Computed values

Compound & Space group & System & Method & Remark & Result \\
\hline
Sr₄BiTe₃ (strontium bismuth telluride) & Pm3̄m & - & DFT (r2SCAN) & - & density of electronic states g(E) within roughly 0.4 eV on either side of the Fermi level 0.514 states/eV per atom \\
Zr₃Pd₄Ge₂Si₂ & C2/m & Ga at the Si position, 1 in 6 & DFT (r2SCAN) & - & cell parameter a 7.928 Å; b-axis length 13.34 Å; cell parameter along the c axis 4.006 Å; average distance from the dopant site to its 6 nearest neighbors 2.533 Å; change in average atomic volume 0.506 % \\
Nb2CrRuN2 & P4mm & neutral N vacancy (next to 1 Cr and 5 Nb), 24-atom cell & DFT (r2SCAN) & - & average outward relaxation of the first-neighbor shell around the defect -0.030 Å; maximum host-atom displacement 0.198 Å \\
CoNiCu₃ intermetallic & I4mm & - & r²SCAN+rVV10 & - & magnetic moment per atom 0.49 μB/atom \\
Sc₃AgAl₃Ge₂ (scandium silver aluminum germanide) & P6̄2m & (101̄0) face, 5.8 Å film & DFT (PBEsol) & - & workfunction 3.46 eV \\
YbZnPb intermetallic & P6₃mc & (101̄0) face, 8.1 Å film & hybrid DFT (HSE06) & doubtful: it includes the strain energy of another functional's geometry & E_surf 1.00 J/m² \\
LiCuGa₂Se₄ (lithium copper gallium selenide) & I4̄2m & Si at the Ga position, 1 in 10 & DFT (r2SCAN) & - & cell parameter a 5.576 Å; cell parameter along the c axis 11.54 Å; average distance from the dopant site to its 4 nearest neighbors 2.353 Å; change in average atomic volume 0.537 % \\
Sc3In2Al3N8 & R3m & Cd substituting for In (site 2 of 2), 25% Cd & optB86b-vdW & doubtful & net spin magnetization integrated over the cell 0.433 μB; maximum spin magnetic moment on a single atom 0.256 μB \\
Sc₃Zr₂Co₂ intermetallic & C2/m & (001) face, 7.4 Å film & DFT (r2SCAN) & - & workfunction 2.66 eV \\
TiIrAu intermetallic & C2/m & - & PET-OMAD-S (machine-learned potential) & - & volume 15.4 Å^3/atom \\
WRuCu₂Al₆ intermetallic & C2 & - & hybrid DFT (HSE06) & - & density of electronic states g(E) within roughly 0.4 eV on either side of the Fermi level 0.356 states/eV per atom \\
Ca₃Ni₄In₄ intermetallic & I4̄3m & (001) face, 3.8 Å film & DFT-LDA & - & workfunction 4.45 eV \\
MoMn₂B₄ (molybdenum manganese boride) & Immm & - & BEEF-vdW & - & magnetic moment per atom 0.49 μB/atom \\
Sb2SnSe5 & P1 & neutral Se vacancy (site 1 of 5), 32-atom cell & r²SCAN+D3(BJ) & - & average outward relaxation of the first-neighbor shell around the defect -0.007 Å; maximum host-atom displacement 0.390 Å \\
Hf₃Rh₂NiGa₃ intermetallic & P6̄2m & (101̄0) face, 12.3 Å film & DFT (PBEsol) & - & E_surf 2.27 J/m² \\
Zr₈N₂O & C2/m & - & BEEF-vdW & - & density of electronic states g(E) within roughly 0.4 eV on either side of the Fermi level 0.635 states/eV per atom \\